GaBNAs [P-6m2, no. 187] by PBE+D3(BJ) → heat of formation 0.20 eV/atom
Zn5Cd3O8 [Pm, no. 6] by DFT (PBE) → heat of formation -1.23 eV/atom
Pb2GeSiO8 [Pmmm, no. 47] by r2SCAN+rVV10 (remark: doubtful: it includes the strain energy of another functional's geometry) → heat of formation -1.46 eV/atom
Hf4ZrCN4 [R3m] by DFT (PBEsol) (remark: doubtful: it includes the strain energy of another functional's geometry) → heat of formation -1.88 eV/atom